First-principles data

We ran TASK on r2SCAN+rVV10 geometries on an orthorhombic (Pca2_1) Hf0.5Zr0.5O2(001) ferroelectric capacitor with Mo(110) electrodes at zero bias (8 cation planes thick, ordered alloy, bcc Mo strained to fit the film, abrupt single-domain model, polarization counted from cubic fluorite, with Ta in place of all the outermost cations and 1/2 O added for each outermost cation at its top interface) (remark: not checked against measurements; such voltages were far off in lab checks, mostly with the wrong sign) and found that its built-in potential V_bi (n-type Schottky barrier at the top electrode minus that at the bottom, at D = 0) is 0.13 V.